Computed values

We ran PET-OMat-S (machine-learned potential) on Cr3P2Ru3 in Pm and found that its polycrystalline shear modulus in the Voigt-Reuss-Hill approximation is 82.12 GPa, its isotropic Young's modulus in the Voigt–Reuss–Hill (VRH) scheme is 219.0 GPa, its ν_VRH is 0.334, its longitudinal sound velocity v_l (polycrystalline) is 6.237 km s⁻¹, its transverse sound velocity v_t of the polycrystalline aggregate is 3.117 km s⁻¹ and its Debye temperature from elastic wave velocities is 445.1 K.